Calculated properties

According to r2SCAN+rVV10, the etch step (*NH)2(*O)SiF + H(g) → (*NH)2SiHF + *O• (H• breaking the Si-O back bond, from the Si side; NH in place of two of the site's O neighbours) on α-cristobalite SiO2(101) with 4.9 single silanols per nm² (1.63 nm² cell) (remark: this method missed its lab check on barriers; a lower path may exist; semilocal DFT tends to lower or remove radicals' barriers; the saddle may be that of another motion) has an intrinsic activation barrier (referenced to the adsorbed reactants) of 2.17 eV, an ETS (relative to separated reactants) of 2.06 eV, a reverse barrier (from the adsorbed state) of 1.26 eV and an effective barrier (largest energy rise from an earlier to a later state along the pathway) of 2.17 eV.